Computed values

Within optB88-vdW, a (11-20) slab of CoPdSi4 (space group R-3m) (t_film = 5.8 Å) (remark: doubtful: the cell's symmetry or starting geometry may have kept it from a lower structure) is found to have a work function of 4.85 eV.